When Fe3Pd2 (#139) is calculated with DFT (r2SCAN), the highest magnetic moment on any atom is 3.27 μB, the magnetization is 1.72 T, the abs(P(EF)) is 56 % and the min(E_non-FM) − EFM is 54 meV per magnetic atom.

When Mg3MnO4 (#221) is calculated with r²SCAN+U, the highest magnetic moment on any atom is 4.15 μB, the magnetization is 0.00 T and the min(E_non-FM) − EFM is -79 meV per magnetic atom.

When GeW2O6 (#14) is calculated with r²SCAN+U, the highest magnetic moment on any atom is 0.94 μB, the magnetization is 0.00 T and the min(E_non-FM) − EFM is -7 meV per magnetic atom.

We ran DFT (r2SCAN) on NaNpSbO6 (#149) (remark: the magnetic order is undecided) and found that its highest magnetic moment on any atom is 1.05 μB, its magnetization is 0.09 T and its min(E_non-FM) − EFM is 0.0 meV per magnetic atom.

When Cr3IrN (#221) is calculated with OFR2, the highest magnetic moment on any atom is 1.61 μB, the magnetization is 0.18 T and the abs(P(EF)) is 11 %.

We ran DFT (r2SCAN) on Tl2MnTeO6 (#163) and found that its highest magnetic moment on any atom is 2.50 μB, its magnetization is 0.00 T and its min(E_non-FM) − EFM is -5 meV per magnetic atom.

We ran r²SCAN+U on Nd2Mn2O7 (#227) (remark: 4f moments left out) and found that its highest magnetic moment on any atom is 2.78 μB, its magnetization is 0.53 T and its min(E_non-FM) − EFM is 6 meV per magnetic atom.

We ran r²SCAN+U on Pm7Mn9O28 (#8) (remark: 4f moments left out) and found that its highest magnetic moment on any atom is 3.28 μB, its magnetization is 0.64 T and its min(E_non-FM) − EFM is 2 meV per magnetic atom.

When Ba5Nb5O14 (#10) is calculated with DFT (r2SCAN), the highest magnetic moment on any atom is 0.43 μB, the magnetization is 0.00 T, the abs(P(EF)) is 0.00 % and the min(E_non-FM) − EFM is -12 meV per magnetic atom.

We ran DFT (r2SCAN) on Fe2NiSi6 (Immm) and found that its highest magnetic moment on any atom is 0.53 μB, its magnetization is 0.00 T, its abs(P(EF)) is 0.00 % and its min(E_non-FM) − EFM is -6.9 meV per magnetic atom.

We ran r²SCAN+U on Y2Mo2O7 (I41/a) and found that its highest magnetic moment on any atom is 1.15 μB, its magnetization is 0.34 T and its min(E_non-FM) − EFM is 10 meV per magnetic atom.

When Fe2Cr3O12 (Pbcn) is calculated with r²SCAN+U, the highest magnetic moment on any atom is 3.96 μB, the magnetization is 0.00 T and the min(E_non-FM) − EFM is -19 meV per magnetic atom.